Calculated properties

tetragonal Sr4TaO6 (space group #140) / r²SCAN / polarised reflectance contrast ΔR at 633 nm: 2 points / imaginary part of the interband dielectric function averaged over 800–2500 nm: 4.2 / ⟨σ_abs⟩/V over the 700–1350 nm band for a small sphere in H₂O: 28.8 μm² per μm³ / ⟨σ_abs⟩/V over the 400–700 nm band for a small sphere in H₂O: 2.0 μm² per μm³
rhombohedral CdSc8Hf3Zr4N16 (space group #160) / r²SCAN / polarised reflectance contrast ΔR at 633 nm: 3 points / color coordinate difference a* − b*: 58
orthorhombic Mo2C8O2NCl4 (space group #38), wavelength: 633, thickness: 10 / r²SCAN / polarised reflectance contrast ΔR at 633 nm: 77 points
hexagonal BaSr2Hf6N9 (space group #194) / r²SCAN / polarised reflectance contrast ΔR at 633 nm: 17 points / imaginary part of the interband dielectric function averaged over 800–2500 nm: 4.2 / ⟨σ_abs⟩/V over the 700–1350 nm band for a small sphere in H₂O: 31.5 μm² per μm³ / ⟨σ_abs⟩/V over the 400–700 nm band for a small sphere in H₂O: 9.6 μm² per μm³
rhombohedral Hf31C16N16 (space group #160), wavelength: 633, thickness: 10 / r²SCAN / polarised reflectance contrast ΔR at 633 nm: 7 points / color coordinate difference a* − b*: 0.0
CaNbO3 (space group Pnma) / r²SCAN / polarised reflectance contrast ΔR at 633 nm: 35 points / imaginary part of the interband dielectric function averaged over 800–2500 nm: 1.9 / ⟨σ_abs⟩/V over the 700–1350 nm band for a small sphere in H₂O: 44.4 μm² per μm³ / ⟨σ_abs⟩/V over the 400–700 nm band for a small sphere in H₂O: 6.9 μm² per μm³
cubic Li4Cu8GeSi3 (space group #221) / r²SCAN / polarised reflectance contrast ΔR at 633 nm: 0 points / color coordinate difference a* − b*: 62
monoclinic CaLa4O6 (space group #12) / r²SCAN / polarised reflectance contrast ΔR at 633 nm: 32 points / imaginary part of the interband dielectric function averaged over 800–2500 nm: 9.3 / ⟨σ_abs⟩/V over the 700–1350 nm band for a small sphere in H₂O: 25.8 μm² per μm³ / ⟨σ_abs⟩/V over the 400–700 nm band for a small sphere in H₂O: 14.8 μm² per μm³
Dy2PCl2 (space group P-3m1) / r²SCAN / polarised reflectance contrast ΔR at 633 nm: 26 points / imaginary part of the interband dielectric function averaged over 800–2500 nm: 0.0 / ⟨σ_abs⟩/V over the 700–1350 nm band for a small sphere in H₂O: 27.0 μm² per μm³ / ⟨σ_abs⟩/V over the 400–700 nm band for a small sphere in H₂O: 10.6 μm² per μm³
orthorhombic YTa2O6 (space group #26), wavelength: 633, thickness: 10 / r²SCAN / polarised reflectance contrast ΔR at 633 nm: 9 points / ⟨σ_abs⟩/V over the 400–700 nm band for a small sphere in H₂O: 5.5 μm² per μm³ / ⟨σ_abs⟩/V over the 700–1350 nm band for a small sphere in H₂O: 22.3 μm² per μm³ / imaginary part of the interband dielectric function averaged over 800–2500 nm: 7.0
tetragonal La4Nb4W5O27 (space group #123), wavelength: 633, thickness: 10 / r²SCAN / polarised reflectance contrast ΔR at 633 nm: 7 points / ⟨σ_abs⟩/V over the 400–700 nm band for a small sphere in H₂O: 17.4 μm² per μm³ / ⟨σ_abs⟩/V over the 700–1350 nm band for a small sphere in H₂O: 29.7 μm² per μm³ / imaginary part of the interband dielectric function averaged over 800–2500 nm: 12.0
rhombohedral NaSc3S4 (space group #166), wavelength: 633, thickness: 10 / GGA-PBEsol / polarised reflectance contrast ΔR at 633 nm: 27 points
cubic In3S4 (space group #227) / r²SCAN / polarised reflectance contrast ΔR at 633 nm: 0 points / imaginary part of the interband dielectric function averaged over 800–2500 nm: 2.0 / ⟨σ_abs⟩/V over the 700–1350 nm band for a small sphere in H₂O: 23.6 μm² per μm³ / ⟨σ_abs⟩/V over the 400–700 nm band for a small sphere in H₂O: 2.3 μm² per μm³
Ca3YO4 (space group Pm-3m) / r²SCAN / polarised reflectance contrast ΔR at 633 nm: 0 points / imaginary part of the interband dielectric function averaged over 800–2500 nm: 1.0 / ⟨σ_abs⟩/V over the 700–1350 nm band for a small sphere in H₂O: 48.1 μm² per μm³ / ⟨σ_abs⟩/V over the 400–700 nm band for a small sphere in H₂O: 14.2 μm² per μm³
m-tantalum trisulfide / r²SCAN / polarised reflectance contrast ΔR at 633 nm: 27 points
monoclinic NaAl4W3Re4O27 (space group #7) / r²SCAN / polarised reflectance contrast ΔR at 633 nm: 30 points / imaginary part of the interband dielectric function averaged over 800–2500 nm: 8.6 / ⟨σ_abs⟩/V over the 700–1350 nm band for a small sphere in H₂O: 43.3 μm² per μm³ / ⟨σ_abs⟩/V over the 400–700 nm band for a small sphere in H₂O: 3.0 μm² per μm³
NaW3O8 (space group Pmma) / r²SCAN / polarised reflectance contrast ΔR at 633 nm: 54 points / imaginary part of the interband dielectric function averaged over 800–2500 nm: 12.0 / ⟨σ_abs⟩/V over the 700–1350 nm band for a small sphere in H₂O: 10.1 μm² per μm³ / ⟨σ_abs⟩/V over the 400–700 nm band for a small sphere in H₂O: 45.0 μm² per μm³
rhombohedral Si13C14P (space group #146) / r²SCAN / polarised reflectance contrast ΔR at 633 nm: 0 points / imaginary part of the interband dielectric function averaged over 800–2500 nm: 0.3 / ⟨σ_abs⟩/V over the 700–1350 nm band for a small sphere in H₂O: 18.4 μm² per μm³ / ⟨σ_abs⟩/V over the 400–700 nm band for a small sphere in H₂O: 2.0 μm² per μm³
tetragonal Ba4TiTa3O12 (space group #123) / r²SCAN / polarised reflectance contrast ΔR at 633 nm: 3 points / imaginary part of the interband dielectric function averaged over 800–2500 nm: 3.1 / ⟨σ_abs⟩/V over the 700–1350 nm band for a small sphere in H₂O: 45.8 μm² per μm³ / ⟨σ_abs⟩/V over the 400–700 nm band for a small sphere in H₂O: 4.7 μm² per μm³
tetragonal SrNd2B15H2 (space group #139) / r²SCAN / polarised reflectance contrast ΔR at 633 nm: 3 points / imaginary part of the interband dielectric function averaged over 800–2500 nm: 15.7 / ⟨σ_abs⟩/V over the 700–1350 nm band for a small sphere in H₂O: 28.1 μm² per μm³ / ⟨σ_abs⟩/V over the 400–700 nm band for a small sphere in H₂O: 6.9 μm² per μm³
monoclinic Ag6Mg3Ge4O12 (space group #12) / r²SCAN / polarised reflectance contrast ΔR at 633 nm: 54 points / imaginary part of the interband dielectric function averaged over 800–2500 nm: 0.0 / ⟨σ_abs⟩/V over the 700–1350 nm band for a small sphere in H₂O: 36.5 μm² per μm³ / ⟨σ_abs⟩/V over the 400–700 nm band for a small sphere in H₂O: 4.8 μm² per μm³
monoclinic RbBa3O2 (space group #11) / r²SCAN / polarised reflectance contrast ΔR at 633 nm: 29 points / imaginary part of the interband dielectric function averaged over 800–2500 nm: 7.6 / ⟨σ_abs⟩/V over the 700–1350 nm band for a small sphere in H₂O: 51.4 μm² per μm³ / ⟨σ_abs⟩/V over the 400–700 nm band for a small sphere in H₂O: 8.9 μm² per μm³
orthorhombic CsBa5Ta4Nb2O18 (space group #47), wavelength: 633, thickness: 10 / GGA-PBEsol / polarised reflectance contrast ΔR at 633 nm: 19 points / color coordinate difference a* − b*: 51
rhombohedral NaSc2ZrO2N2 (space group #166) / r2SCAN+rVV10 / polarised reflectance contrast ΔR at 633 nm: 34 points
KBaSr2Bi4O12 (space group P1) / r²SCAN / polarised reflectance contrast ΔR at 633 nm: 2 points / color coordinate difference a* − b*: 5.0
trigonal Li5MgHf18N24 (space group #164) / r²SCAN / polarised reflectance contrast ΔR at 633 nm: 3 points / imaginary part of the interband dielectric function averaged over 800–2500 nm: 0.3 / ⟨σ_abs⟩/V over the 700–1350 nm band for a small sphere in H₂O: 36.7 μm² per μm³ / ⟨σ_abs⟩/V over the 400–700 nm band for a small sphere in H₂O: 8.7 μm² per μm³
rhombohedral Mg4Pd3CuGeSb3 (space group #160) / r2SCAN+rVV10 / polarised reflectance contrast ΔR at 633 nm: 6 points / color coordinate difference a* − b*: 61
tetragonal NbWO4F2 (space group #123) / r²SCAN / polarised reflectance contrast ΔR at 633 nm: 4 points
ZnB4N4 (space group P-3m1) / r²SCAN / polarised reflectance contrast ΔR at 633 nm: 7 points
Ca11Bi2O11 (space group C2/m) / r²SCAN / polarised reflectance contrast ΔR at 633 nm: 56 points
trigonal Ba3C6F5 (space group #156) / r²SCAN / polarised reflectance contrast ΔR at 633 nm: 79 points / imaginary part of the interband dielectric function averaged over 800–2500 nm: 0.3 / ⟨σ_abs⟩/V over the 700–1350 nm band for a small sphere in H₂O: 37.6 μm² per μm³ / ⟨σ_abs⟩/V over the 400–700 nm band for a small sphere in H₂O: 4.5 μm² per μm³
orthorhombic Mo4C15O4N3Cl8 (space group #38), wavelength: 633, thickness: 10 / r²SCAN / polarised reflectance contrast ΔR at 633 nm: 89 points